{"formula": "monoclinic ZrO₂", "case": "niobium substituting for zirconium neighboring chlorine substituting for oxygen (NbZr–ClO), energetically preferred configuration in each charge state", "xc": "DD-r²SCAN", "remark": "not checked against measurements", "relaxation volume for q = -1, EF at the VBM [Å³]": 5.4, "relaxation volume of the defect with charge -1, electron chemical potential at the CBM [Å³]": 5.1}
{"formula": "monoclinic HfO₂", "case": "copper interstitial neighboring aluminum substituting for hafnium (Cuᵢ–Al_Hf), energetically preferred configuration in each charge state", "xc": "HSE06", "remark": "not checked against measurements", "relaxation volume for q = +1, EF at the VBM [Å³]": 0.4, "relaxation volume of the defect with charge +1, electron chemical potential at the CBM [Å³]": 0.5}